Q: What does r2SCAN+rVV10 give for CsPa3O2N4 (P4/mmm)?
A: The mass per unit volume is 7.94 g/cc and the E_coh per atom is 6.84 eV atom⁻¹.

Task: estimate the r2SCAN meta-GGA result for Sc4CO3 (Pm-3m).
Answer: E_surf for the lowest-energy termination of the most easily formed face 1.17 J/m²

Q: What does r2SCAN meta-GGA give for CeTh6HfO16 (C2) (NSP calculation)?
A: The mean atomic volume is 14 Å3/atom.

Task: estimate the r2SCAN+rVV10 result for ZnNiP2S6 (P2/m).
Answer: maximum local moment m_max 1.41 μB, saturation magnetic polarisation J_s 0.00 T and ferromagnetic stabilization energy relative to the lowest competing magnetic order -59 meV per magnetic atom

Q: What does r2SCAN meta-GGA give for Ni6GaO8 (Fm-3m) (remark: the magnetic order is undecided)?
A: The magnetic moment is 0.1 Bohr magnetons per atom.

Q: What does revTPSS give for ordered Mg0.75Zn1.25HfO4 (P2)?
A: The magnetic moment is 0.0 Bohr magnetons per atom.

Q: What does r2SCAN+rVV10 give for CdZn7P16 (Pc)?
A: The formation energy from the elements is -0.3 eV atom⁻¹.

Task: estimate the r2SCAN+rVV10 result for Y4ON3 (R-3m).
Answer: mean atomic volume 14 Å3/atom

Task: estimate the DD-r2SCANH with spin-orbit coupling result for Sr3Ge2Sb4 (P21/c).
Answer: lowest direct band-to-band transition energy minus band gap in DD-r2SCANH 0.03 eV

Task: estimate the HSE06 hybrid DFT result for Li3EuNb20O31N (P1).
Answer: calculated bandgap 0.5 eV

Q: What does r2SCAN+rVV10 give for Pd5Te8 (P-3m1)?
A: The mean atomic volume is 24 Å3/atom.

Task: estimate the r2SCAN meta-GGA result for TlLa6Hf10Se6S20 (C2/m).
Answer: mean atomic volume 25 Å3/atom